DFT results

With r²SCAN, we obtain for a (21-30) slab of W2Be3Si (P63/mmc) a γ_surf of 2.8 J m-2.

Calculations on a (102) slab of CaGeOSe2 (P212121) with r²SCAN+rVV10 yield a γ_surf of 0.6 J m-2.

Calculations on a (211) slab of Sc5Se2S6 (P4332) with r²SCAN+rVV10 yield a γ_surf of 0.7 J m-2.

With r²SCAN+rVV10, we obtain for the (10-2) surface of BaSrIr (P21/m) a γ_surf of 0.4 J m-2.

Calculations on a (20-1) slab of Hf3CoSi3 (C2/m) with r²SCAN yield a γ_surf of 2.1 J m-2.

With r²SCAN, we obtain for a (061) slab of Sc2NiGe6 (Cmmm) (spin-unpolarized) a γ_surf of 1.1 J m-2.

With r²SCAN+U, we obtain for a (010) slab of La2TiVO6 (P21/c) a γ_surf of 1.3 J m-2.

With r²SCAN, we obtain for the (101) surface of Ca2PN3 (Cmce) a γ_surf of 1.1 J m-2.